Computed values

| crystal | space group | case | theory | remark | result |
|---|---|---|---|---|---|
| hexagonal Ru | P6_3/mmc, #194 | in shear on (0001) along [2-1-10], other stresses relaxed | RPBE | the same calculation in r2SCAN missed its lab check; in r2SCAN an instability sets in before the peak | theoretical shear strength at the first true-stress peak 17.6 GPa |
| AlN | P63mc | ordered alloy with Bi on 1 of 8 N sites, wurtzite structure, neutral Al8N7Bi cell of symmetry P3m1, in shear on (10-10) along [-12-10], other stresses relaxed | DFT-PBEsol | not checked against measurements; earlier instabilities weren't tested | theoretical shear strength at the first true-stress peak 8.15 GPa; critical engineering shear strain at the stress peak 19.2 %; relative change in theoretical shear strength compared with the undoped material -51.5 % |
| tetragonal TaAl3 | I4/mmm, #139 | D022 structure, under a constant hydrostatic pressure of 8 GPa, in shear on (001) along [010], other stresses relaxed, stress and strain counted from the hydrostatic state | DFT-r2SCAN | not checked against measurements; in r2SCAN an instability sets in before the peak | theoretical shear strength at the first true-stress peak 23.8 GPa; critical engineering shear strain at the stress peak 28 % |